Simulation summary

Formula; Space group; Case; Theory; Remark; Result
AlN; P63mc; cleavage fracture on (0001) planes, wurtzite, cleavage between layers spaced by 1.90 Å, complementary Al- and N-terminated faces; r²SCAN; -; "rigid separation energy (at a rigid opening of 1.4 Å) 5.830 J/m²; rigid separation energy (at a rigid opening of 1.9 Å) 7.057 J/m²; rigid separation energy (at a rigid opening of 2.6 Å) 7.670 J/m²; rigid separation energy (at a rigid opening of 3.6 Å) 7.847 J/m²"
Rh; Fm-3m; cleavage through a sheet of Zn on Rh sites in the (111) plane, 4.0 Zn per nm² or 1 per 4 primitive cells of the plane, neutral cell, cut between atomic planes 2.19 Å apart; r²SCAN; r2SCAN probably overstates the clean faces' magnetism; rigid separation energy (rigidly separated, far apart) 4.378 J/m²
Cu; Fm-3m; (100) cleavage through a layer of substitutional Si on Cu sites, 3.92 Si atoms/nm² (1 per 4 primitive surface cells), charge-neutral supercell, cleaved between atomic layers 1.79 Å apart; r²SCAN; -; "rigid separation energy (at a rigid opening of 2.2 Å) 3.037 J/m²; rigid separation energy (rigidly separated, far apart) 3.350 J/m²"
Mo; Im-3m; (100) cleavage through a layer of substitutional Zn on Mo sites, 2.52 Zn atoms/nm² (1 per 4 primitive surface cells), charge-neutral supercell, cleaved between atomic layers 1.58 Å apart; r²SCAN; r2SCAN probably overstates the clean faces' magnetism; rigid separation energy (rigidly separated, far apart) 6.679 J/m²